Crystal  Symmetry  System  Theory  Remark  Result  observed
HfRhGe  P6̄2m  at 2 GPa  AM05  -  density of states within about 0.2 eV of the Fermi level 0.656 states/eV per atom  -
GeSi₃C₄  Cm  -1% biaxial strain in the (001) plane  PET-MAD-S 1.6 (machine-learned potential)  -  volume 11.0 Å³/atom  -
Ca₂TiCrO₆  P4/mmm  -  DFT-LDA  -  density of states within about 0.2 eV of the Fermi level 0.309 states/eV per atom; spin polarisation near the Fermi level 89.54 %; largest spin moment on one atom 1.646 μB  -
InGa₄AlN₆  Cm  +2% biaxial strain in the (010) plane  MS2  -  mean electron mass 0.14 m_e  -
CoPd₂NiAl₄  I4mm  -  DFT (PBEsol)  -  net moment 0.06 μB/atom  -
In₃GaO₆  R3  -2.4% biaxial strain in the (0001) plane  SCAN  -  theoretical smallest direct gap 2.172 eV  -
2H-tungsten ditelluride  P6₃/mmc  -  rVV10  -  energy of formation 0.03 eV/atom  WTe2 (Pmn21): formation enthalpy = -38 kJ/mol (single crystal, 298.15 K, fluorine combustion calorimetry)
GeSi₃  Cm  +0.75% uniaxial strain along [100]  DFT (PBEsol)  -  theoretical band gap 0.40 eV  -
Sn₃SSe₅  P3m1  -  DFT-LDA  -  hole mass (harmonic mean over directions) 0.553 m_e  -
La₂PbSnO₆  P4/mmm  -  DFT (PBE)  doubtful  density of states within about 0.2 eV of the Fermi level 0.670 states/eV per atom  -
yttrium niobate  P4̄m2  -  DFT (PBE)  -  hole mass (harmonic mean over directions) 1.484 m_e  -
BaVSe₃  P6₃/mmc  spins ferromagnetic  WC  -  density of states within about 0.2 eV of the Fermi level 0.811 states/eV per atom; spin polarisation near the Fermi level 67.71 %; largest spin moment on one atom 1.180 μB  -